{"compound": "rhombohedral strontium cadmium oxide SrCdO2", "space_group": "#166", "method": "SevenNet-l3i5 (machine-learned potential)", "bulk modulus B [GPa]": 93}
{"compound": "tetragonal scandium gallium aluminum nitride ScGaAl2N4", "space_group": "#111", "method": "DFT-PBEsol", "bulk modulus B [GPa]": 180}
{"compound": "orthorhombic Au-Ag-In-Sn compound Au2Ag2In3Sn5", "space_group": "#42", "method": "PET-MAD-S 1.6 (machine-learned potential)", "bulk modulus B [GPa]": 61}
{"compound": "rhombohedral sodium iridium sulfide NaIrS2", "space_group": "#160", "method": "DFT-PBEsol", "bulk modulus B [GPa]": 77}
{"compound": "trigonal lanthanum indium silicide LaInSi2", "space_group": "#164", "method": "PET-MAD-S 1.6 (machine-learned potential)", "bulk modulus B [GPa]": 64}
{"compound": "rhombohedral Ba-Ag-Al compound BaAg2Al", "space_group": "#166", "method": "PET-MAD-S 1.6 (machine-learned potential)", "bulk modulus B [GPa]": 41}
{"compound": "rhombohedral yttrium hafnium nitride YHfN2", "space_group": "#166", "method": "PET-OMAD-S (machine-learned potential)", "bulk modulus B [GPa]": 202}
{"compound": "Au2HPS4", "space_group": "P1", "method": "DFT-PBEsol", "bulk modulus B [GPa]": 8}
{"compound": "monoclinic rubidium aluminum gallium oxide Rb3AlGa2O6", "space_group": "#12", "method": "DFT-PBEsol", "bulk modulus B [GPa]": 119}
{"compound": "tetragonal Mg-Au-Al compound MgAu2Al", "space_group": "#123", "method": "PET-OMat-S (machine-learned potential)", "bulk modulus B [GPa]": 93}
{"compound": "tetragonal CdCoOS", "space_group": "#129", "method": "DFT-PBEsol", "bulk modulus B [GPa]": 93}
{"compound": "trigonal La3STe2", "space_group": "#164", "method": "DFT-PBEsol", "bulk modulus B [GPa]": 69}
{"compound": "orthorhombic Cu2S2SiTe2Zn", "space_group": "#42", "method": "PET-MAD-S 1.6+D3(BJ) (machine-learned potential)", "bulk modulus B [GPa]": 69}
{"compound": "tetragonal ordered Zr0.2Ti0.8C", "space_group": "#87", "method": "DFT-PBEsol", "bulk modulus B [GPa]": 257}
{"compound": "CsSbO2", "space_group": "C2/c", "method": "DFT-r2SCAN", "bulk modulus B [GPa]": 25}
{"compound": "orthorhombic cesium calcium telluride Cs2CaTe2", "space_group": "#72", "method": "PET-OMAD-S (machine-learned potential)", "bulk modulus B [GPa]": 13}
{"compound": "LaMgAg2In2", "space_group": "P-3m1", "method": "DFT-PBEsol", "bulk modulus B [GPa]": 65}
{"compound": "monoclinic FMgO4PSr", "space_group": "#15", "method": "SevenNet-0+D3(BJ) (machine-learned potential)", "bulk modulus B [GPa]": 93}
{"compound": "MgPtAl5", "space_group": "P4/mmm", "method": "MACE-MPA-0 (machine-learned potential)", "bulk modulus B [GPa]": 94}
{"compound": "tetragonal Pt-Cu-Zn compound PtCuZn", "space_group": "#107", "method": "DFT-PBEsol", "bulk modulus B [GPa]": 183}
{"compound": "Ti2TaNbC4", "space_group": "P4mm", "method": "DFT-PBEsol", "bulk modulus B [GPa]": 299}
{"compound": "tetragonal ordered W0.375Mo0.625", "space_group": "#115", "method": "PET-OMAD-S (machine-learned potential)", "bulk modulus B [GPa]": 273}
{"compound": "tetragonal W-Ir-Ni compound WIr2Ni", "space_group": "#123", "method": "DFT-HSE06", "bulk modulus B [GPa]": 344}
{"compound": "cubic Hf-Ag-Zn compound HfAg2Zn", "space_group": "#225", "method": "DFT-PBEsol", "bulk modulus B [GPa]": 131}